According to DFT-r2SCAN, NaWN2 [P63/mmc] has an average volume per atom of 11.1 A^3/atom.

At the DFT-r2SCAN level, LiBe4P3 [Cm] shows a compression modulus of 83 GPa.

At the DFT-r2SCAN level, RaBa$_{4}$SrIn$_{4}$NOF$_{25}$ [Pm] shows an average volume per atom of 14.5 A^3/atom.

At the DFT-r2SCAN level, Sc$_{2}$NiCu [Amm2] shows a net magnetic moment μ of 0.00 Bohr magnetons per atom.

At the r²SCAN+rVV10 level, MgSn$_{2}$Sb$_{2}$(01$\bar{1}$5) surface [R$\bar{3}$m] shows a specific surface energy of 0.48 J/m2.

At the r²SCAN+U level, FeScO3 [P63/mmc] shows an average volume per atom of 11.3 A^3/atom.

At the DFT-r2SCAN level, Sr$_{2}$CoRh [P2/m] shows a crystal density of 4.51 g cm⁻³, a ΔE vs. competing phases of 55 meV/atom, an atomisation energy per atom of 3.54 eV atom⁻¹ and a total DOS at the Fermi energy of 0.54 per eV per atom.

According to DFT-r2SCAN, the (112) surface of Ti4Cr2InSn [P-4m2] has a work function of 4.23 eV.

According to DFT-r2SCAN, Al$_{2}$RuO$_{6}$ [Pbcn] has a crystal density of 4.98 g cm⁻³, a ΔE vs. competing phases of 60 meV/atom, an atomisation energy per atom of 5.58 eV atom⁻¹ and a total DOS at the Fermi energy of 0.11 per eV per atom.

At the r²SCAN+U level, Co$_{3}$AuO$_{6}$ [P2/m] shows a net magnetic moment μ of 0.00 Bohr magnetons per atom.

According to DFT-r2SCAN, columbite-type MgNb$_{2}$O$_{6}$ has a G-modulus of 76 GPa and a Young's modulus of elasticity of 195 GPa.

At the r²SCAN+U level, Ni2Al2O5 [C2/m] shows a formation energy per atom of -2.41 eV atom⁻¹.

At the r²SCAN+U level, MnFe$_{3}$O$_{2}$(PO$_{4}$)$_{2}$ [P$\bar{1}$] shows an average volume per atom of 11.3 A^3/atom.

According to DFT-r2SCAN, Cu$_{2}$GaS$_{3}$ [Cc] has a net magnetic moment μ of 0.00 Bohr magnetons per atom.

According to r²SCAN+U, double perovskite La$_{2}$MnTiO$_{6}$ has a formation energy per atom of -3.39 eV atom⁻¹.

At the r²SCAN+rVV10 level, zinc-blende LiI shows a calculated E$_{g}$ of 4.96 eV. Measurements on LiI (NaCl structure, Fm-3m) find a band gap of 6.1 eV.

According to DFT-r2SCAN, Fe$_{4}$AlGeO$_{8}$(100) surface [P2$_{1}$3] has a work function of 4.29 eV.

According to a learned potential, on a structure that the potential relaxed and DFT didn't, Be$_{2}$Si$_{2}$C$_{3}$ [I$\bar{4}$m2] has a volume after relaxation with a machine-learning interatomic potential instead of DFT of 8.71 A^3/atom, a ΔE$_{f}$ with both energy and relaxation from an ML potential instead of DFT of -0.169 eV atom⁻¹ and a MLIP energy above competing phases (MLIP-relaxed structure, no DFT relaxation) of 188 meV/atom.

According to r²SCAN+U, FeTiSiO$_{5}$ [Cc] has a maximum local magnetic moment of 3.52 μB, a volume magnetization μ$_{0M}$ of 0.00 T and an E(lowest non-FM order) − E(FM) of -8 meV per magnetic atom.

At the r²SCAN+U level, Mn2SiO5 [C2/c] shows a crystal density of 4.02 g cm⁻³.

According to diffusion Monte Carlo on cohesion (with LDA's fixed nodes, against r²SCAN), Sr$_{2}$Al$_{2}$SiO$_{7}$ [P2$_{1}$] has a diffusion Monte Carlo correction to the cohesive energy of 0.06 eV atom⁻¹.

At the DFT-r2SCAN level, Y2CoVN4 [P-1] shows an average volume per atom of 12.3 A^3/atom.

At the r²SCAN+rVV10 level, BaHg$_{3}$Sc$_{2}$Ru$_{2}$O$_{12}$ [Pn$\bar{3}$] shows an energy lowering from the most stable collinear to a non-collinear spin structure of 2.3 meV per magnetic atom, an energy gain of noncollinear order at fixed geometry of 2.6 meV per magnetic atom, an E(lowest coplanar or collinear) − E(noncoplanar) of 0.0 meV per magnetic atom, an energy lowering from the trial's own spin structure to the most stable one found, whether collinear or non-collinear of 6.7 meV per magnetic atom, an angle between the nearest non-collinear spins of 96 deg and a m$_{net}$ per magnetic atom (spins free to rotate) of 0.00 μB.

According to r²SCAN+U, Be$_{3}$AlCrVO$_{8}$ [P2$_{1}$/m] has a net magnetic moment μ of 0.00 Bohr magnetons per atom.